Simulation summary

4H-SiC (space group P63mc), B on C's site next to interstitial F, 4H polytype, charge +4, Cs symmetry by RPBE at r2SCAN's lattice => average B–C bond length (3 bonds of the defect B, 96-site supercell, single k-point) 1.759 Å, smallest bond length r(F–Si) at the defect centre (96-site cell, one-point Brillouin-zone sampling) 1.741 Å